Simulation summary

At the DFT-HSE06 level, Lu2MoO6 [C2/c, #15] shows a calculated Eg (direct) of 3.19 eV.
According to r2SCAN+rVV10, GaSb3O6 [P21, #4] has a magnetization M of 0.0 μ_B/atom.
At the an optimally tuned hybrid (PBE-based) level, BONH2 [Cc, #9] shows a calculated Eg,dir − Eg,fund (OT hybrid functional) of 0.00 eV, an optimally tuned αSR of 34.4 % and a spread of the Wannier function used for tuning of 0.84 Å².
At the Boltzmann equation in r2SCAN level, Bi2MgO6 [P42/mnm, #136] (temperature: 300, grain: 50) shows a directionally averaged lattice thermal conductivity κL at 300 K from the r2SCAN phonon BTE of 13.51 W/(m K), a κ_lat along the lowest-conductivity axis (T = 300 K, BTE, r²SCAN) of 13.46 W/(m K), a lattice thermal conductivity anisotropy ratio κ_max/κ_min at 300 K (BTE, r2SCAN) of 1.01, a mean ratio of phonon line width to phonon frequency at 300 K (DFT-BTE, r2SCAN) of 1.22 %, a wave-like tunneling fraction of the lattice thermal conductivity at 300 K from the Boltzmann transport equation with r2SCAN of 1.78 % and an isotropically averaged lattice contribution to the thermal conductivity for a crystallite size of 50 nm at 300 K (DFT, r2SCAN) of 5.8 W/(m K).
At the Boltzmann transport at a constant relaxation time (r2SCAN's bands fitted to HSE06's, with spin-orbit coupling) level, PbSn3Se4 [P21/m, #11] (temperature: 900, bands: hse06) shows an undoped Seebeck coefficient at 900 K of -224 μV/K.
At the HSE06, on the structure from r2SCAN, of the electrons alone, at long wavelengths level, Gd2ZrO5 [Cmcm, #63] shows a birefringence of 0.046 and an index of refraction of 1.882.
At the DFT (HSE06) level, Tl2NiMnO6 [P21/c, #14] (start: HSE06) shows a bandgap of the HSE06 calculation used as input to G0W0 of 1.52 eV.
According to DFT-r2SCAN, ZrWRe2N6 [Cmcm] has an atomic volume of 11 Å^3/atom.